Relaxed structures from a DFT study of Ga on In's site at the P core of the 30° Shockley partial in InP (F-43m)

They can include metastable forms and reference structures, such as a clean host or a free molecule. Learned potentials proposed many of the starting structures, and made any amorphous part.

The defect in the dipole's cell (GaIn287P288), relaxed in r2SCAN:
576
Lattice="22.3452 -20.4671 0.9988 21.172 20.4671 -0.9253 0 0 16.707" pbc="T T T"
P 13.008 9.79 -0.406
In 27.562 7.238 -0.257
P 27.543 9.801 -0.258
In 15.437 10.633 -0.275
In 29.942 10.681 -0.343
P 17.894 6.384 -0.228
P 25.154 6.384 -0.197
In 20.314 7.226 -0.193
P 20.288 9.782 -0.207
In 22.703 10.629 -0.203
P 15.47 13.194 -0.249
P 22.71 13.186 -0.163
In 17.895 14.044 -0.172
In 25.118 14.033 -0.199
In 25.223 3.826 -0.137
P 17.967 16.602 -0.077
P 25.133 16.589 -0.113
In 20.39 17.471 -0.055
In 15.847 0.427 0.034
In 22.94 0.417 0.022
P 13.512 -0.51 0.141
In 27.996 -2.98 0.234
In 13.519 -3.073 0.296
P 30.529 -7.228 0.391
P 32.976 -3.74 0.368
Ga 11.174 -6.526 0.496
In 32.95 -6.32 0.483
P 11.214 -4.171 0.494
P 8.89 -7.233 0.61
In 6.349 -3.01 0.741
In 35.417 -2.925 0.849
P 6.4 -0.447 0.875
In 4.066 0.469 0.996
P 42.965 -0.438 1.102
In 40.57 0.426 1.169
P 4.411 3.003 1.247
P 35.621 -0.392 1.28
In 6.866 3.825 1.306
P 6.925 6.383 1.421
In 35.925 3.891 1.52
P 9.989 -0.677 1.634
P 35.967 6.443 1.56
In 9.361 7.205 1.617
P 11.892 2.911 1.718
P 33.521 3.128 1.689
In 31.146 7.288 1.701
P 31.13 9.834 1.73
In 11.797 10.674 1.664
In 14.302 3.822 1.844
P 14.245 6.38 1.763
P 28.763 6.388 1.826
P 16.657 9.786 1.823
In 26.322 10.63 1.834
In 28.826 3.827 1.886
P 21.528 6.379 1.902
In 16.67 7.228 1.85
In 23.941 7.226 1.891
P 23.913 9.783 1.88
In 19.078 10.634 1.88
P 19.098 13.192 1.919
P 26.343 13.186 1.862
In 21.514 14.045 1.935
P 31.264 -0.453 1.977
P 19.183 2.976 1.952
P 26.427 2.97 1.956
In 21.597 3.823 1.967
P 21.569 16.603 2.03
In 23.98 17.469 2.001
P 24.174 -0.441 2.108
In 12.246 0.399 2.143
In 19.344 0.426 2.132
In 26.575 0.416 2.069
P 16.943 -0.428 2.185
P 19.53 -17.48 2.3
In 21.937 -16.618 2.252
P 22.005 -14.06 2.337
In 24.421 -13.21 2.342
In 21.989 -6.392 2.34
P 21.926 -3.837 2.262
In 17.095 -2.981 2.297
In 24.34 -2.993 2.269
In 33.508 0.661 2.332
In 17.198 -13.191 2.399
P 24.444 -10.651 2.373
P 17.2 -10.637 2.429
In 19.607 -9.793 2.377
In 26.866 -9.808 2.417
P 19.576 -7.237 2.359
P 26.854 -7.248 2.385
In 14.71 -6.406 2.426
P 14.701 -3.849 2.409
P 29.232 -3.839 2.356
In 31.652 -2.95 2.393
In 12.358 -9.783 2.541
P 12.281 -7.221 2.479
In 29.277 -6.396 2.46
In 9.971 -3.146 2.467
P 31.729 -10.686 2.561
P 34.165 -7.217 2.6
In 7.581 -6.44 2.688
In 36.6 -6.397 2.827
P 7.561 -3.89 2.776
In 7.838 0.412 2.805
P 36.66 -3.837 2.92
In 39.107 -3.006 3.018
P 2.978 -0.439 3.102
P 39.372 -0.456 3.239
In 0.589 0.437 3.163
In 36.98 0.378 3.351
P 8.142 2.917 3.377
P 37.098 2.964 3.573
In 10.595 3.722 3.745
P 10.587 6.307 3.727
In 34.766 7.291 3.656
In 32.379 3.989 3.804
P 32.343 6.518 3.793
In 13.003 7.214 3.833
P 13.008 9.788 3.772
In 29.926 10.655 3.83
In 27.557 7.235 3.916
P 27.525 9.791 3.917
In 15.434 10.639 3.901
P 15.459 13.202 3.928
P 15.527 2.971 3.97
P 30.035 2.969 3.962
In 17.955 3.819 4.026
In 25.217 3.822 4.036
P 17.89 6.376 3.95
P 25.152 6.379 3.977
In 20.311 7.224 3.985
P 20.292 9.783 3.968
In 22.708 10.635 3.972
P 22.733 13.195 4.007
In 17.886 14.044 4.01
In 25.147 14.05 3.966
In 30.122 0.388 4.105
P 22.814 2.97 4.062
P 17.946 16.602 4.114
P 25.196 16.612 4.059
In 20.366 17.466 4.127
P 27.731 -0.452 4.196
P 20.579 -0.438 4.206
In 15.66 0.426 4.237
In 22.974 0.418 4.187
P 23.133 -17.472 4.338
In 25.553 -16.612 4.342
In 20.715 -2.991 4.345
In 18.317 -16.626 4.397
P 25.629 -14.055 4.435
In 20.794 -13.207 4.431
P 23.202 -7.243 4.436
In 18.354 -6.395 4.442
P 18.311 -3.84 4.379
P 25.562 -3.847 4.377
In 27.982 -2.994 4.418
P 13.222 -0.436 4.371
P 18.387 -14.062 4.475
In 28.055 -13.211 4.5
P 20.809 -10.647 4.464
P 28.092 -10.648 4.517
In 15.992 -9.794 4.524
In 23.224 -9.8 4.458
P 15.943 -7.242 4.502
In 25.624 -6.403 4.462
P 32.991 -3.728 4.542
In 13.475 -2.987 4.478
P 13.584 -10.626 4.602
In 30.52 -9.796 4.629
P 30.533 -7.223 4.568
In 11.116 -6.365 4.63
In 32.954 -6.311 4.659
P 11.061 -3.775 4.688
P 8.737 -7.259 4.792
In 6.438 -3.003 4.907
In 35.458 -2.966 5.02
P 6.742 -0.444 4.998
In 4.297 0.427 5.136
In 33.595 0.656 5.13
P 42.884 -0.441 5.292
In 40.494 0.431 5.373
P 4.449 2.981 5.412
P 35.842 -0.468 5.484
In 6.888 3.812 5.461
P 6.936 6.376 5.583
In 35.949 3.908 5.675
P 35.969 6.46 5.735
In 9.367 7.206 5.785
In 11.797 10.676 5.839
P 11.843 2.887 5.926
P 33.565 3.107 5.861
P 14.232 6.362 5.945
In 31.137 7.297 5.9
P 31.126 9.84 5.912
In 14.275 3.798 6.033
In 28.814 3.829 6.029
P 28.756 6.389 5.999
In 16.66 7.219 6.025
P 16.653 9.78 5.996
In 26.313 10.619 6.014
P 19.191 2.976 6.127
P 26.416 2.968 6.129
In 21.603 3.821 6.143
P 21.527 6.376 6.078
In 23.939 7.22 6.065
P 23.904 9.776 6.058
In 19.076 10.629 6.053
P 19.104 13.188 6.089
P 26.305 13.174 6.056
In 21.521 14.044 6.102
P 31.47 -0.381 6.18
P 21.578 16.603 6.192
In 23.988 17.476 6.157
P 16.968 -0.435 6.282
P 24.146 -0.447 6.3
In 19.363 0.426 6.268
In 26.537 0.414 6.27
In 21.922 -16.614 6.431
P 21.92 -3.84 6.448
P 19.512 -17.477 6.477
P 21.998 -14.055 6.515
In 24.413 -13.199 6.52
P 24.444 -10.641 6.549
P 19.564 -7.233 6.538
In 21.98 -6.395 6.519
P 14.709 -3.856 6.537
P 29.258 -3.816 6.529
In 17.1 -2.987 6.456
In 24.334 -2.997 6.451
In 17.202 -13.183 6.575
P 17.194 -10.628 6.61
In 19.603 -9.789 6.556
In 26.868 -9.798 6.597
P 26.863 -7.237 6.562
In 14.75 -6.411 6.604
In 29.289 -6.378 6.636
In 31.681 -2.905 6.568
In 12.104 0.403 6.565
P 31.731 -10.686 6.735
In 12.371 -9.819 6.7
P 12.351 -7.27 6.681
P 34.164 -7.217 6.776
In 7.533 -6.454 6.901
In 9.929 -3.107 6.916
In 36.599 -6.399 7.017
P 7.531 -3.907 6.999
P 36.648 -3.842 7.127
In 39.086 -2.989 7.208
P 3.009 -0.428 7.19
In 7.685 0.445 7.231
In 0.612 0.436 7.278
P 39.31 -0.436 7.463
In 36.918 0.463 7.605
P 8.094 2.964 7.581
P 9.935 -0.633 7.742
P 37.094 3.021 7.762
In 34.757 7.289 7.842
In 10.563 3.746 7.942
P 10.578 6.325 7.907
P 13.009 9.793 7.947
In 32.364 3.904 7.952
P 32.351 6.458 7.96
In 12.999 7.22 8.01
In 29.908 10.64 8.012
P 15.556 2.978 8.143
P 29.998 3 8.127
P 17.896 6.39 8.126
In 27.549 7.216 8.097
P 20.287 9.784 8.146
P 27.513 9.773 8.096
In 15.439 10.634 8.078
P 15.473 13.196 8.104
In 30.177 0.452 8.21
P 22.811 2.966 8.243
In 17.97 3.838 8.197
In 25.218 3.816 8.217
P 25.142 6.372 8.157
In 20.316 7.228 8.161
In 22.701 10.628 8.15
P 22.705 13.185 8.19
In 17.9 14.044 8.182
In 25.111 14.034 8.154
P 25.134 16.59 8.24
P 27.782 -0.436 8.342
P 17.968 16.603 8.276
In 20.392 17.47 8.298
P 20.533 -0.433 8.393
In 15.86 0.445 8.388
In 22.939 0.413 8.376
P 23.14 -17.474 8.502
In 25.563 -16.614 8.499
In 20.699 -2.985 8.524
P 13.523 -0.478 8.494
In 18.327 -16.613 8.583
P 25.633 -14.057 8.6
In 20.795 -13.202 8.611
P 20.811 -10.643 8.641
In 23.226 -9.797 8.636
P 23.203 -7.239 8.612
In 18.354 -6.389 8.63
In 25.626 -6.397 8.637
P 18.291 -3.832 8.56
P 25.573 -3.84 8.552
In 13.55 -3.033 8.649
In 27.994 -2.981 8.587
P 18.387 -14.052 8.655
In 28.062 -13.223 8.667
P 28.093 -10.657 8.691
In 15.979 -9.791 8.707
P 15.944 -7.234 8.704
P 30.529 -7.228 8.744
P 32.976 -3.739 8.721
P 13.567 -10.62 8.802
In 30.519 -9.801 8.804
In 11.178 -6.568 8.841
In 32.95 -6.319 8.836
P 11.229 -4.053 8.85
P 8.74 -7.285 8.971
In 6.349 -3.007 9.092
In 35.417 -2.923 9.202
P 6.397 -0.443 9.227
In 4.063 0.469 9.349
P 42.966 -0.439 9.455
In 40.57 0.427 9.522
P 35.621 -0.391 9.633
P 4.41 3.004 9.6
In 6.861 3.833 9.659
P 6.924 6.389 9.775
In 35.923 3.899 9.876
P 35.96 6.454 9.921
P 9.979 -0.642 9.986
P 33.521 3.13 10.043
In 9.362 7.207 9.971
In 11.797 10.675 10.018
P 11.894 2.922 10.072
P 14.246 6.385 10.117
In 31.144 7.285 10.055
P 31.129 9.832 10.083
In 14.304 3.828 10.198
In 28.826 3.823 10.241
P 28.761 6.384 10.179
In 16.672 7.231 10.205
In 23.937 7.222 10.246
P 16.658 9.789 10.178
P 23.905 9.779 10.236
In 19.079 10.635 10.235
In 26.314 10.625 10.191
P 26.311 13.181 10.229
P 31.264 -0.452 10.331
P 19.183 2.976 10.307
P 26.426 2.968 10.31
In 21.597 3.822 10.321
P 21.525 6.377 10.256
P 19.101 13.193 10.275
In 21.518 14.045 10.293
In 26.574 0.413 10.424
P 21.57 16.603 10.384
In 23.981 17.467 10.355
P 16.945 -0.426 10.538
P 24.173 -0.443 10.462
In 12.246 0.411 10.497
In 19.346 0.427 10.487
In 21.937 -16.618 10.604
P 21.924 -3.838 10.617
In 24.339 -2.994 10.623
P 19.53 -17.48 10.651
P 22.005 -14.059 10.689
In 24.421 -13.21 10.695
P 24.443 -10.651 10.725
In 19.602 -9.791 10.733
P 19.566 -7.235 10.72
P 26.853 -7.249 10.737
In 21.982 -6.393 10.696
P 29.231 -3.839 10.709
In 17.1 -2.98 10.654
In 31.652 -2.95 10.746
In 33.509 0.663 10.685
In 17.194 -13.187 10.755
P 17.192 -10.631 10.786
In 26.865 -9.808 10.77
In 14.743 -6.405 10.81
In 29.276 -6.396 10.812
P 14.707 -3.847 10.764
In 9.965 -3.107 10.834
P 31.729 -10.685 10.915
In 12.371 -9.813 10.927
P 12.347 -7.262 10.987
P 34.166 -7.217 10.953
In 7.538 -6.438 11.068
P 7.562 -3.886 11.129
In 36.602 -6.396 11.18
In 7.829 0.428 11.157
P 36.661 -3.837 11.272
In 39.108 -3.006 11.371
P 2.979 -0.44 11.457
In 0.589 0.436 11.517
P 39.372 -0.456 11.591
In 36.981 0.378 11.703
P 8.138 2.928 11.731
P 37.098 2.964 11.924
In 34.765 7.292 12.03
In 10.595 3.724 12.101
P 10.587 6.308 12.082
P 32.342 6.518 12.149
P 13.008 9.788 12.126
In 32.38 3.988 12.159
In 13.003 7.214 12.188
In 29.925 10.654 12.183
P 15.526 2.971 12.324
P 30.035 2.969 12.317
P 17.89 6.376 12.305
P 25.151 6.378 12.331
In 20.311 7.224 12.34
In 27.556 7.235 12.269
P 20.292 9.783 12.324
P 27.524 9.791 12.271
In 15.434 10.639 12.256
In 22.707 10.635 12.329
P 15.46 13.202 12.282
In 25.148 14.05 12.342
P 22.814 2.969 12.417
In 17.954 3.818 12.38
In 25.217 3.821 12.39
P 22.733 13.195 12.371
In 17.886 14.044 12.364
P 25.195 16.613 12.416
In 22.974 0.417 12.542
In 30.122 0.388 12.459
P 17.947 16.601 12.467
In 20.367 17.465 12.481
P 27.731 -0.452 12.55
P 20.579 -0.439 12.561
In 15.66 0.425 12.59
P 23.132 -17.473 12.691
In 18.317 -16.626 12.75
In 25.553 -16.612 12.696
P 18.312 -3.841 12.736
P 25.562 -3.847 12.731
In 20.715 -2.991 12.701
P 13.221 -0.437 12.722
P 18.387 -14.062 12.827
P 25.629 -14.055 12.788
In 20.795 -13.208 12.784
P 20.81 -10.648 12.816
In 23.225 -9.8 12.81
P 23.203 -7.243 12.789
In 18.354 -6.395 12.814
In 25.624 -6.403 12.815
In 13.475 -2.988 12.831
In 27.982 -2.994 12.772
In 28.055 -13.211 12.856
P 28.092 -10.648 12.871
In 15.991 -9.793 12.887
P 15.943 -7.242 12.897
P 30.533 -7.222 12.92
P 32.991 -3.728 12.895
P 13.584 -10.625 13.001
In 30.52 -9.796 12.983
In 32.954 -6.312 13.011
P 11.059 -3.773 13.046
P 8.734 -7.26 13.148
In 11.114 -6.364 13.073
In 6.437 -3.001 13.259
In 35.458 -2.967 13.373
P 6.744 -0.443 13.351
In 4.298 0.427 13.492
In 33.595 0.654 13.484
P 42.885 -0.442 13.646
In 40.495 0.43 13.726
P 35.842 -0.469 13.836
P 4.448 2.982 13.766
In 6.888 3.811 13.82
P 6.936 6.375 13.939
In 35.952 3.899 14.03
P 35.976 6.449 14.095
In 9.366 7.206 14.14
P 33.565 3.106 14.215
In 11.796 10.676 14.193
P 11.841 2.877 14.281
P 14.231 6.357 14.299
In 31.139 7.297 14.255
P 31.126 9.84 14.264
In 14.272 3.791 14.387
In 28.814 3.832 14.383
P 21.53 6.377 14.432
P 28.757 6.393 14.353
In 16.658 7.216 14.38
In 23.942 7.223 14.42
P 16.652 9.778 14.35
P 23.911 9.779 14.413
In 19.075 10.628 14.409
In 26.32 10.623 14.371
P 19.101 13.187 14.445
P 26.334 13.177 14.423
P 31.471 -0.381 14.533
P 19.19 2.975 14.481
P 26.417 2.971 14.483
In 21.603 3.822 14.497
In 21.517 14.044 14.46
P 21.578 16.603 14.547
In 23.987 17.478 14.512
P 16.965 -0.44 14.635
In 19.36 0.424 14.622
In 26.537 0.416 14.625
P 24.147 -0.446 14.655
P 19.513 -17.478 14.829
In 21.923 -16.615 14.784
P 21.922 -3.839 14.803
In 17.095 -2.992 14.811
In 24.336 -2.995 14.805
P 22 -14.056 14.867
In 17.206 -13.187 14.929
In 24.414 -13.199 14.874
P 24.445 -10.641 14.902
In 19.609 -9.792 14.911
P 19.575 -7.236 14.897
P 26.865 -7.237 14.915
In 21.988 -6.394 14.874
P 14.702 -3.86 14.892
P 29.259 -3.815 14.882
In 31.682 -2.906 14.922
In 12.102 0.39 14.919
P 17.201 -10.634 14.966
In 26.869 -9.798 14.95
In 14.71 -6.414 14.989
In 29.29 -6.378 14.989
P 31.73 -10.686 15.089
In 12.356 -9.783 15.088
P 34.163 -7.217 15.129
P 12.28 -7.224 15.192
In 7.571 -6.455 15.278
In 9.932 -3.143 15.282
In 36.597 -6.4 15.371
P 7.525 -3.909 15.352
P 36.648 -3.843 15.481
P 3.01 -0.427 15.545
In 39.087 -2.991 15.561
In 0.613 0.437 15.633
In 7.696 0.429 15.585
P 39.312 -0.439 15.816
P 8.098 2.952 15.934
In 36.92 0.457 15.959
P 9.942 -0.667 16.098
P 37.098 3.013 16.115
In 34.759 7.283 16.195
In 10.564 3.742 16.296
In 32.365 3.902 16.306
P 10.577 6.321 16.26
P 32.352 6.457 16.314
In 12.998 7.217 16.364
P 15.55 2.964 16.496
P 29.998 3.001 16.481
In 30.177 0.453 16.563
P 22.815 2.972 16.597
In 17.964 3.831 16.551
P 20.534 -0.431 16.746
P 27.783 -0.435 16.696
P 23.14 -17.474 16.856
In 18.33 -16.617 16.937
In 25.563 -16.615 16.854
P 18.292 -3.832 16.914
P 25.575 -3.839 16.906
In 20.7 -2.983 16.877
P 18.392 -14.056 17.008
P 25.633 -14.057 16.954
In 20.799 -13.204 16.965
In 28.062 -13.224 17.022
P 28.093 -10.658 17.045
P 20.817 -10.646 16.995
In 23.231 -9.797 16.99
P 23.211 -7.24 16.966
In 18.358 -6.389 16.982
In 25.631 -6.395 16.991
In 15.984 -9.795 17.06
P 15.951 -7.238 17.056
P 13.574 -10.628 17.155
In 30.518 -9.802 17.158
